First-principles data

BiSbSnTe4 [R-3m], two-dimensional structure, layer number N = 1
functional: LDA
valence band maximum below the vacuum level: 5.23 eV

Al2As6Ga3In [P31m]
functional: GGA-PBEsol
V/N: 23.5 Å³/atom

Al2S3 [R-3c]
functional: PET-OMat-S (machine-learned potential)
V/N: 17.5 Å³/atom

theta-Al2O3 [C2/m]
functional: GGA-PBEsol
ω_max(Γ) of the simulation cell: 816.0 cm⁻¹

TiSi [Cmmm], (010) surface, 4.1 Å film
functional: GGA-PBE
remark: doubtful: it includes the strain energy of another functional's geometry
surface energy: 1.11 J m⁻²

MoReSe4 [C2/m], two-dimensional structure, layer number N = 1
functional: GGA-PBE
electronic DOS in a window of about ±0.2 eV centered on the Fermi energy: 0.422 states/eV per atom

Ge4S2SeTe [Cm], two-dimensional structure, layer number N = 1
functional: rev-vdW-DF2
energy of cleavage: 0.48 J m⁻²

GaInSb2 [P3m1]
functional: LDA
cell parameter a: 4.409 Å
lattice constant c: 7.294 Å

SnGe [P21/m], neutral Sn interstitial, 24-atom cell
functional: PBE+D3
electronic DOS in a window of about ±0.4 eV centered on the Fermi energy: 0.252 states/eV per atom

Al2O5Sn [Cmcm]
functional: MACE-MPA-0 (machine-learned potential)
Θ_D (elastic): 611.1 K

MgZn3O4 [Amm2], neutral Zn vacancy (site 2 of 2), 32-atom cell, from the pure elements
functional: r²SCAN
energy of formation: 6.14 eV

GaAlN2 [Cm]
functional: GGA-PBEsol
ΔH_f: -1.07 eV atom⁻¹